* Pt9Pd2Mn (space group P4/mmm): r2SCAN E_form -0.20 eV/atom
* Na2GeN2 (space group C2/m): sX-LDA (remark: doubtful) harmonic average of the effective mass of holes over crystal directions 1.689 m₀
* Zr2TiV2N5 (space group R3m): MACE-MPA-0 (machine-learned potential) elastic stiffness coefficient c44 121.2 GPa, ν (Hill average) 0.299, polycrystalline longitudinal elastic wave velocity v_l 7.564 km s⁻¹, transverse sound velocity v_t of the polycrystalline aggregate 4.050 km s⁻¹, Θ_D (elastic) 620.1 K
* ZnRu6Fe (space group P4/mmm): PBEsol ρ 11.63 g/cm3, ⟨d_NN⟩ 2.598 Å, unit-cell parameter a 3.710 Å, lattice parameter c 7.543 Å, mean bond length between the Ru site and its 12 nearest neighbours 2.639 Å
* K2PtC6N6 (space group P-31m): evGW@r2SCAN calculated minimum direct energy gap 10.35 eV
* PdIr4V5 (space group P4/mmm): PBEsol volume per atom 13.5 Å³/atom
* CuFe4Sc5 (space group P4/mmm): r2SCAN density of states N(E) averaged over approximately E_F ± 0.2 eV 0.830 states/eV per atom, spin polarization P close to the Fermi level -46.73 %, largest atomic spin magnetic moment 2.208 μB
* PdPt2Ru8Mn (space group Amm2): MACE-MPA-0 (machine-learned potential) (remark: not the ground state) Voigt–Reuss–Hill shear modulus 160.8 GPa, VRH Young's modulus 403.6 GPa, ν (Hill average) 0.255, polycrystalline longitudinal elastic wave velocity v_l 6.070 km s⁻¹, transverse sound velocity v_t of the polycrystalline aggregate 3.483 km s⁻¹, Θ_D (elastic) 475.7 K
* bismuthinite (Bi2S3), +1.5% biaxial strain in the (100) plane: rev-vdW-DF2 calculated minimum direct energy gap 1.269 eV [experimental value: Bi2S3 (Pnma): smallest direct gap 1.7 eV (electrodeposited film)]
* AlScMg4O7 (space group P6_3/mmc): PBEsol volume per atom 11.3 Å³/atom
* CdSc2CSn (space group P4/mmm): HSE12s density of states N(E) averaged over approximately E_F ± 0.2 eV 0.166 states/eV per atom
* BiLaZn2O6 (space group R-3): r2SCAN volume per atom 14.3 Å³/atom
* ordered InSb2O4Br0.5Cl0.5 (space group I4/mmm): r2SCAN E_form -1.52 eV/atom
* CdPb5Se3S3 (space group P4/mmm): PBEsol lowest zone-center optical phonon frequency (negative if imaginary) 16.10 cm-1
* Pd5S (space group C2/m): r2SCAN density of states N(E) averaged over approximately E_F ± 0.2 eV 0.770 states/eV per atom, Voigt–Reuss–Hill shear modulus 36.74 GPa, VRH Young's modulus 102.3 GPa, ν (Hill average) 0.392, polycrystalline longitudinal elastic wave velocity v_l 4.435 km s⁻¹, transverse sound velocity v_t of the polycrystalline aggregate 1.871 km s⁻¹
* Ru4Pt2NiAl7 (space group C2/m): HSE06 (remark: doubtful: it includes the strain energy of another functional's geometry) E_form -1.04 eV/atom